Computed values

Calculations on a neutral Y vacancy (site 1 of 3) in Y5ZrSb6 (C2/m) (36-atom cell) with v2-sregTM yield a density of states within about 0.4 eV of the Fermi level of 0.235 states/eV per atom.

Calculations on Ba1 Rb2 Se4 Sn2 (C2/m) with r2SCAN yield a lattice constant a of 18.55 Å, a lattice constant b of 4.296 Å and a lattice constant c of 8.926 Å.

Calculations on Fe5 Ge3 (Im-3m) with HSE06 yield a theoretical band gap of 0.00 eV.

With LDA, we obtain for the (110) surface of Hg1 Mg1 Te2 (I-42d) (9.1-Å-thick slab) (remark: doubtful: it includes the strain energy of another functional's geometry) a surface energy of 0.32 J/m2.

Calculations on a scandium-on-barium substitution (Sc_{Ba}) (6-fold site) in Ba3 O8 P2 (R-3m) (Sc doping level: 16.7%) with HSE06 (remark: doubtful: the cells may differ in a second way, such as a distortion that only some of them made, so their differences needn't come from the stated change) yield a mean distance from the doped site to its 6 nearest neighbours of 2.432 Å.

With r2SCAN, we obtain for a neutral As vacancy (4-fold site) in La2Ir4CuAs3 (P-4m2) (40-atom cell) a mean outward shift of the defect site's first shell of neighbours of 0.193 Å and a largest shift of a host atom of 0.194 Å.

With r2SCAN, we obtain for Ag7 Cu1 (P4/mmm) a density of states within about 0.2 eV of the Fermi level of 0.265 states/eV per atom.

Calculations on Ir1 Rh3 (I4/mmm) with HSE06 yield a density of states within about 0.2 eV of the Fermi level of 0.836 states/eV per atom and a mean Fermi velocity of 6.338 10⁵ m/s.

With HSE06, we obtain for the (010) surface of Mo4 Ta1 W3 (Immm) (8.9-Å-thick slab) (remark: doubtful: it includes the strain energy of another functional's geometry) a surface energy of 3.42 J/m2.

Calculations on the (11-20) surface of Ni2 Pt1 Si4 (R-3m) (3.7-Å-thick slab) with PBEsol+DMFT yield a largest lasting moment of a d shell in the paramagnet of 0.046 μB, a largest instantaneous moment of a d shell of 0.961 μB and a mass enhancement of the quasiparticles of 1.079.

With PBEsol, we obtain for the (110) surface of Pb1 S2 Se1 Sn2 (Cmc21) (11.3-Å-thick slab) (remark: doubtful: the cell's symmetry or starting geometry may have kept it from a lower structure) an electron affinity of 3.72 eV.

Calculations on inverse Heusler Fe2CoGe with HSE06 (remark: doubtful: it includes the strain energy of another functional's geometry) yield a formation energy of -0.07 eV/atom.